First-principles data

Within r2SCAN, Si on Ga's site next to a vacancy of Ga in InGaZnO4 (space group P2/m) (an ordered alloy) (remark: the host may rearrange around Si_Ga–v_Ga(+1); Si_Ga–v_Ga can rearrange into a lower defect) is found to have a metastable transition level above valence band (+1/0) of 0.18 eV.
Within HSE06, a vacancy of Ge next to a vacancy of O in α-quartz GeO2 (space group P3121) (remark: the host may rearrange around v_Ge–v_O(-4); v_Ge–v_O(-4) may not be converged; v_Ge–v_O can rearrange into a lower defect) is found to have a metastable transition level above valence band (-3/-4) of 5.12 eV and a metastable transition level below conduction band (-3/-4) of 0.35 eV.